r²SCAN predicts that Sc2(SO3)3 (P63/m) has a bulk over shear modulus of 1.40, a longitudinal sound speed of 3.70 km/s, a transverse sound speed of 2.24 km/s, a mean sound speed of 2.47 km/s, a Debye temperature of 296 K and a minimum lattice thermal conductivity of 0.74 W/(m K). r2SCAN+U predicts that Ca3LuTi4O12 (Pm) has a mean Bader charge (Ca) of 1.59 e, a mean Bader charge (Lu) of 2.21 e, a mean Bader charge (Ti) of 2.30 e and a mean Bader charge (O) of -1.35 e. r2SCAN+rVV10 gives Cs4AuH3 (Pmmm) a volume of 35.7 Å³ per atom. r²SCAN predicts that orthorhombic Ba₃In₆Sn₅ (Pmmn) has a nearest neighbours (In–Sn) of 2.92 Å, a nearest neighbours (In–In) of 3.15 Å, a nearest neighbours (Ba–Sn) of 3.65 Å and a nearest neighbours (Ba–In) of 3.68 Å. r2SCAN+rVV10 gives orthorhombic Sb₂Se₃ (Pnma) a mean electron effective mass of 0.18 electron masses. Experimentally, Sb2Se3 (Pnma) has an electron mass of 2.2 m_e. r²SCAN gives monoclinic Mg₈CuZn₂ (C2/m) a width of hyperbolic range of 0.00 eV and a mean interband ε2 from 800 to 2500 nm of 53. r2SCAN+U+rVV10 shifted to the HSE06 gap predicts that NiMn5Br12 (C2/m) has a refractive index at long wavelengths of 1.95, an electronic permittivity of 3.81, a refractive index at 589 nm of 2.00, a birefringence at long wavelengths of 0.048, a birefringence at 589 nm of 0.054 and a Abbe number of 28. r²SCAN gives Ni4CuIn (F-43m) a site moments (Ni) of 0.34 μB. r2SCAN+rVV10 shifted to the HSE06 gap predicts that hexagonal Sr₃BiN (P6₃/mmc) has a calculated onset above band gap of 0.20 eV, an onset of direct absorption at 10 per μm of 1.87 eV, a direct absorption at 589 nm of 13 per μm and an efficiency of an ideal solar cell 0.5 μm thick by direct absorption of 25.5 %. r²SCAN predicts that tetragonal CrFe₂Pt (P4/mmm) has a shear modulus of 108 GPa, a Young's modulus of 270 GPa, a Poisson ratio of 0.24, a density of 11.3 g/cm³, a hydrostatic bulk modulus of 176 GPa and a universal anisotropy index of 0.76. r²SCAN predicts that Zr3Ni2RhZn3 (P-62m) has an interband ε2 (0.5 eV) of 115, an interband ε2 (0.75 eV) of 43, an interband ε2 (1 eV) of 35, an interband ε2 (1.25 eV) of 23, an interband ε2 (1.5 eV) of 14 and an interband ε2 (2 eV) of 21. r²SCAN predicts that tetragonal Sc₄Co₃Pd (P4/mmm) has a colour CIELAB (L*) of 72, a colour CIELAB (a*) of 1, a colour CIELAB (b*) of -6 and a colour CIELAB (C*) of 6. r2SCAN+U shifted to the HSE06 gap gives rhombohedral ZnNi₄O₈ (R3̄m) a refractive index at long wavelengths of 2.60, an electronic permittivity of 6.77, a refractive index at 589 nm of 2.92, a birefringence at long wavelengths of 0.400, a birefringence at 589 nm of 0.507 and an onset of direct absorption at 1 per μm of 2.17 eV. HSE gives rhombohedral Ac₂NiCoO₆ (R3̄) a calculated band gap of 0.76 eV. r2SCAN+U predicts that monoclinic Tl₂CaFe₃F₁₂ (C2/m) has a nearest neighbours (Fe–F) of 1.91 Å, a nearest neighbours (Ca–F) of 2.26 Å and a nearest neighbours (Tl–F) of 2.69 Å. r²SCAN gives orthorhombic MgCu₅In₇ (Imm2) an interband ε2 (3 eV) of 8.6 and an interband ε2 (5 eV) of 3.8. r²SCAN predicts that cubic SrAg₄F₁₂ (Im3̄m) has an interband ε2 (0.5 eV) of 11, an interband ε2 (0.75 eV) of 11, an interband ε2 (1 eV) of 9.5, an interband ε2 (1.25 eV) of 7.8, an interband ε2 (1.5 eV) of 5.7 and an interband ε2 (2 eV) of 0.91. r2SCAN+rVV10 predicts that orthorhombic KCeThTe₆ (Amm2) has a mean Bader charge (K) of 0.81 e, a mean Bader charge (Ce) of 1.67 e, a mean Bader charge (Th) of 2.00 e and a mean Bader charge (Te) of -0.75 e. r2SCAN+U gives monoclinic Na₂PbCuF₆ (P2₁/c) a volume of 14.0 Å³ per atom. r²SCAN predicts that LaRhAgGa2 (P4/nmm) has a width of hyperbolic range of 0.00 eV and a mean interband ε2 from 800 to 2500 nm of 39. r²SCAN gives hexagonal SrZnOTe (P6₃mc) a hole mass (in the ab plane) of 0.50 m_e and a hole mass (along c) of 4.4 m_e. r2SCAN+rVV10 gives triclinic C₂₁H₁₅BrN₂S (P1̄) a mean Bader basin volume (C) of 10.7 Å³, a mean Bader basin volume (H) of 6.4 Å³, a mean Bader basin volume (N) of 14.2 Å³, a mean Bader basin volume (S) of 27.8 Å³ and a mean Bader basin volume (Br) of 34.7 Å³. HSE predicts that rhombohedral Yb₂S₃ (R3̄c) has a calculated band gap of 2.07 eV. When Yb2S3 (cubic) is measured, the band gap is 2.38 eV. r²SCAN predicts that tetragonal Li₂EuGeS₄ (I4̄2m) has a field gradient Vzz (Li) of 0.195 ×10²¹ V/m², a field gradient's asymmetry (Li) of 0.00, a quadrupole coupling size (Li) of 0.189 MHz, a highest NQR line (Li) of 0.094 MHz, a field gradient Vzz (Eu) of -1.45 ×10²¹ V/m² and a field gradient's asymmetry (Eu) of 0.00.